Computed values

The (100) surface of Ni2InSb (Pmn21) (5.7 Å film) was studied in DFT-LDA, where its work function equals 4.7 eV.
Within GGA-PBE, a neutral Y vacancy in C14 Mg2Y (P63/mmc) (36-atom cell, Y-rich) (remark: doubtful: it includes the strain energy of another functional's geometry) is found to have an E_form of 1.8 eV.
Within GGA-PBE, Pb_{Al} in AlBN2 (P-4m2) (1 in 8) is found to have a net spin magnetic moment per cell of 1 Bohr magnetons and a maximum local spin moment of 0.173 Bohr magnetons.
The (100) surface of LaCo2Ge2 (I4/mmm) (8.0 Å film) was studied in GGA-PBEsol, where its work function equals 4.1 eV.
A sheet of HfSSe was studied in GGA-PBEsol, where its ionization energy equals 5.8 eV.
Within GGA-PBE, the (100) facet of ZrTiN2 (zirconium titanium nitride) (Pmmn) (9.3 Å film) is found to have a work function of 3.5 eV.
Ni_{Pt}⁰ in IrPtNi2Si4 (iridium platinum nickel silicide) (Pm) (32-atom cell) was studied in r2SCAN meta-GGA, where its DOS near EF (about ±0.4 eV) equals 0.249 states/eV per atom.
A sheet of In2AlGaSe2Te2 (Pm) (2 layers) was studied in PBE+D3(BJ), where its mean nearest-neighbour distance equals 2.583 Å, its z_max − z_min of the atomic positions equals 13.67 Å and its average interlayer spacing equals 8.404 Å.